Calculated properties

| formula | symmetry | system | functional | remark | result | observed |
|---|---|---|---|---|---|---|
| AgTlTe | Pnma | (010) slab, t_film = 7.3 Å | DFT-LDA | doubtful: it includes the strain energy of another functional's geometry | surface energy γ 0.38 J/m^2 | - |
| Al4GeO8 | C2/m | (001) slab, t_film = 7.6 Å | MACE-MPA-0 (machine-learned potential) | - | surface energy γ 1.14 J/m^2 | - |
| Sc2GaAlO6 | R3 | neutral Al vacancy, 40-atom cell | r2SCAN meta-GGA | - | net μ_spin per cell 3 Bohr magnetons; maximum spin magnetic moment on a single atom 0.535 Bohr magnetons | - |
| Pb2SeSO6 | - | isolated sheet | DFT (PBEsol) | doubtful | conduction-band effective mass 0.85 m_e | - |
| L12 ScPt3 | - | - | DFT (PBE) | - | length of lattice vector a 4.004 Å | a = 3.958 Å (ordered Cu3Au type) |
| ordered Hg0.5Zn0.5Se0.5Te0.5 | P3m1 | (11-20) slab, t_film = 8.6 Å | r2SCAN meta-GGA | - | average nearest-neighbor distance 2.514 Å; extent of the slab's atomic coordinates along the surface normal 6.880 Å; closest atom–atom distance 2.374 Å | - |
| BiSbSTe2 | R3m | Br substituting for S, 1 in 7 | DFT-LDA | doubtful: it includes the strain energy of another functional's geometry | substitutional energy 0.13 eV | - |
| ordered AlP0.5Sb0.5 | R3m | (11-20) slab, t_film = 6.2 Å | DFT (PBE) | - | surface energy γ 0.61 J/m^2 | - |
| beta-Si3N4 | - | (0001) slab, t_film = 4.4 Å | r2SCAN meta-GGA | - | valence band maximum below the vacuum level 6.00 eV | - |
| Ru2IrNi2Al5 | P4mm | (110) surface, 6.3 Å film | DFT (PBE) | - | work function φ 4.94 eV | - |
| ReRuB4 | P-6m2 | neutral C interstitial, 24-atom cell | DFT-LDA | - | mean density of states in a window of roughly ±0.4 eV centred on E_F 0.238 states/eV per atom | - |
| ordered Ge1.5Si1.5N4 | R-3m | - | r2SCAN meta-GGA | - | calculated maximum gap around the Fermi energy 2.240 eV; calculated electronic gap between occupied and empty levels 2.240 eV | - |